{"formula": "Zn13Al3", "sg": "P-6m2", "xc": "r²SCAN+rVV10", "ρ [g/cc]": 6.63, "formation energy ΔEcp relative to the most competing phases [meV atom⁻¹]": 58, "E_coh per atom [eV per atom]": 2.01, "D(EF) [per eV per atom]": 0.32}
{"formula": "GdMgBO4", "sg": "Pnma", "xc": "r2SCAN", "ρ [g/cc]": 6.07, "formation energy ΔEcp relative to the most competing phases [meV atom⁻¹]": 75, "E_coh per atom [eV per atom]": 6.47}
{"formula": "Ag2GaO3", "sg": "C2/m", "xc": "r2SCAN", "ρ [g/cc]": 7.48, "E_coh per atom [eV per atom]": 3.81}
{"formula": "TlHoSe2", "sg": "R-3m", "xc": "HSE06+D3", "ρ [g/cc]": 8.05, "formation energy ΔEcp relative to the most competing phases [meV atom⁻¹]": -43, "expt.": "TlHoSe2 (monoclinic): density = 7.4 g/cm³ (X-ray)"}
{"formula": "NaY3CuAu3Si4", "sg": "P63/mmc", "xc": "PBEsol", "ρ [g/cc]": 7.41, "formation energy ΔEcp relative to the most competing phases [meV atom⁻¹]": 95, "D(EF) [per eV per atom]": 0.40}
{"formula": "LiMoO3", "sg": "P-1", "xc": "r²SCAN+rVV10", "ρ [g/cc]": 4.81, "formation energy ΔEcp relative to the most competing phases [meV atom⁻¹]": 51, "E_coh per atom [eV per atom]": 5.46}
{"formula": "La7Nb16N32", "sg": "Cm", "xc": "r2SCAN", "ρ [g/cc]": 6.89, "formation energy ΔEcp relative to the most competing phases [meV atom⁻¹]": 0, "E_coh per atom [eV per atom]": 6.47, "D(EF) [per eV per atom]": 0.16}
{"formula": "V6Cr3H", "sg": "P1", "case": "no spin", "xc": "r2SCAN", "ρ [g/cc]": 6.66, "E_coh per atom [eV per atom]": 4.05, "D(EF) [per eV per atom]": 0.896}
{"formula": "MgTi3Fe2Zn", "sg": "Cmmm", "xc": "r2SCAN", "ρ [g/cc]": 5.42, "formation energy ΔEcp relative to the most competing phases [meV atom⁻¹]": 86, "E_coh per atom [eV per atom]": 3.92, "D(EF) [per eV per atom]": 0.59}
{"formula": "Nb2S3", "sg": "P6322", "xc": "r2SCAN", "ρ [g/cc]": 5.04, "formation energy ΔEcp relative to the most competing phases [meV atom⁻¹]": -31, "E_coh per atom [eV per atom]": 5.69, "expt.": "Nb2S3 (phase not stated): density = 6 g/cm³ (x-ray)"}
{"formula": "LaSe2", "sg": "P21/c", "xc": "r2SCAN", "ρ [g/cc]": 6.24, "formation energy ΔEcp relative to the most competing phases [meV atom⁻¹]": -7, "E_coh per atom [eV per atom]": 5.02}
{"formula": "Ba4MnRh4Cu", "sg": "P2/m", "xc": "r²SCAN+rVV10", "ρ [g/cc]": 5.79, "formation energy ΔEcp relative to the most competing phases [meV atom⁻¹]": 44, "E_coh per atom [eV per atom]": 4.16, "D(EF) [per eV per atom]": 0.61}